Calculated properties

Formula; Symmetry; System; Functional; Remark; Result
Hg2Be2SeTe3; P3m1, #156; +2.4% biaxial strain parallel to (10-10); DFT-r2SCAN; -; "strain energy 8.857 meV/atom; mean in-plane normal stress in the tension-positive convention 2.165 GPa"
Mg2SiGeO6; P1, #1; uniaxial strain ∥ [001]: +0.75%; DFT-r2SCAN; -; "strain energy 0.260 meV/atom; uniaxial stress (+ tensile, − compressive) 0.680 GPa"
Ni3Pt4Cu intermetallic; P4/mmm, #123; uniaxial strain ∥ [001]: +1%; DFT-PBEsol; -; "strain energy 0.630 meV/atom; uniaxial stress (+ tensile, − compressive) 1.521 GPa"
U4Te3O4; I4/mmm; +4.5% uniaxial strain along [001]; MACE-MPA-0 (machine-learned potential); -; "strain energy 5.836 meV/atom; uniaxial stress (+ tensile, − compressive) -0.808 GPa"
PtCoCu6 intermetallic; P4/mmm, #123; +2.4% biaxial strain in (001), no Poisson relaxation; DFT-PBEsol; doubtful; strain energy 14.70 meV/atom
Tl4SnSe8; R3m; -2.25% uniaxial strain along [0001]; DFT-r2SCAN; -; "strain energy 2.363 meV/atom; uniaxial stress (+ tensile, − compressive) -1.109 GPa"
Pb5SnS5Se; Pm, #6; uniaxial strain ∥ [100]: +1%; DFT-r2SCAN; -; "strain energy 0.339 meV/atom; uniaxial stress (+ tensile, − compressive) 0.413 GPa"
Sc2BiSbSe6; Cm; +3% shear strain between [001] and [010]; rVV10; -; "strain energy 2.161 meV/atom; shearing stress 0.860 GPa; orientationally averaged effective hole mass (harmonic average) 0.536 m₀"
V3Co; Pm-3n; -2% uniaxial strain along [001]; PET-OMAD-S (machine-learned potential); -; "strain energy 4.640 meV/atom; uniaxial stress (+ tensile, − compressive) -6.305 GPa"
pyrite-type SiN2; -; uniaxial strain ∥ [001]: -2.4%; mBEEF; -; "strain energy 10.87 meV/atom; uniaxial stress (+ tensile, − compressive) -19.35 GPa"
IrCo5 intermetallic; P-62m, #189; shear strain of +1.2% between the [1-100] and [0001] directions; MACE-MPA-0 (machine-learned potential); -; "strain energy 0.439 meV/atom; shearing stress 1.013 GPa"
nickel copper selenide (Ni2CuSe6); C2/m, #12; uniaxial strain ∥ [010]: +2%; DFT-PBEsol; doubtful: the k-mesh, or the interpolation on it, may be too coarse; "strain energy 2.308 meV/atom; uniaxial stress (+ tensile, − compressive) 2.162 GPa"
Si2H2Cl4; P21/c, #14; uniaxial strain ∥ [001]: +1.5%; rVV10; -; "strain energy 0.113 meV/atom; uniaxial stress (+ tensile, − compressive) 0.107 GPa"
Pb3STeSe; C2/m, #12; +1.2% biaxial strain parallel to (100); DFT-r2SCAN; -; "strain energy 1.710 meV/atom; mean in-plane normal stress in the tension-positive convention 0.754 GPa"
CaTiIrAl intermetallic; P4/nmm, #129; -1.5% biaxial strain in (110), no Poisson relaxation; DFT-PBEsol; -; "strain energy 6.716 meV/atom; mean in-plane normal stress in the tension-positive convention -4.068 GPa"
cubic perovskite TlNiF3; Pm-3m, #221; -1% biaxial strain parallel to (110); DFT-r2SCAN; -; "strain energy 1.316 meV/atom; mean in-plane normal stress in the tension-positive convention -1.579 GPa"